Formula, Space group, System, Functional, Result
monoclinic V3NbO8, "Pm, monoclinic", "neutral vacant vanadium site (Va_{V}) (site 1 of 3), 24-atom simulation cell", r²SCAN, density of states within about 0.4 eV of the Fermi energy 0.188 states/eV per atom; spin polarization near the Fermi level 98.39 %; net spin magnetic moment per cell 3 Bohr magnetons; max. atomic spin moment ms 0.868 Bohr magnetons
tetragonal GaIn3Mg12, "P4/mmm, tetragonal", "Al at the Mg position (Al_{Mg}) (site 4 of 5), on 1 of 48 sublattice sites", r²SCAN, density of states within about 0.4 eV of the Fermi energy 0.348 states/eV per atom